First-principles data

bare W(110), surface W atom (bonded to H and 10 W, and to Si of the adsorbate; level with the adsorbate-free surface's top heavy atom; one of 2 alike) beside reacted SiH3Cl (split into SiH3 (on W) and Cl (on W)), coverage 0.88 per nm² by PBEsol ΔSCF on r2SCAN+rVV10 geometries (remark: its lab check passed, but had no case like this; other products may be lower) → W 4f7/2 core-level binding energy relative to EF (calibrated against one experimental peak) 31.07 eV, W 4f7/2 CLS relative to the substrate component -0.32 eV